{"formula": "CrBa2F6", "sg": "Cmce, No. 64", "xc": "HSE06", "ΔE_f [eV per atom]": -3.6}
{"formula": "Ni6BSn2", "sg": "Fm-3m", "case": "(111) surface, 13.0 Å film", "xc": "HSE06", "remark": "doubtful: it includes the strain energy of another functional's geometry", "surface energy per unit area [J m⁻²]": 1.4}